When MoO7Te2 (Pmn2_1, no. 31) is calculated with r2SCAN+rVV10, the bulk modulus B_0 is 31 GPa.
When Cu4NiSr (Cmmm, no. 65) is calculated with r2SCAN, the calculated band gap E_g is 0.0 eV.
We ran r2SCAN on BaPtO3 (barium platinate) (Pm-3m, no. 221) and found that its shear elastic modulus is 72 GPa and its tensile modulus is 188 GPa.
When Li2TbYTe4 (C2/m) is calculated with r2SCAN+rVV10, the crystal density is 5.61 g/cc.
When AlO3Tl (Pnma, no. 62) is calculated with r2SCAN+rVV10, the atomic volume is 10 Å^3/atom.
When the Be17Ta2 (0001) surface (R-3m, no. 166) is calculated with RPBE, the DFT-RPBE adsorption energy E_ads of H is -0.68 eV, the DFT-RPBE adsorption energy E_ads of N is -2.14 eV and the RPBE adsorption energy difference E_ads(H) − E_ads(N) is 1.46 eV.
In experiments on MgGeP2 (sphalerite, F-43m), the band gap is 2.0 eV. When MgGeP2 (Pna21) is calculated with HSE06, the calculated band gap E_g is 2.1 eV.
When Hg5Cd5Te2S8 (P21) is calculated with HSE06, the calculated band gap E_g is 1.1 eV.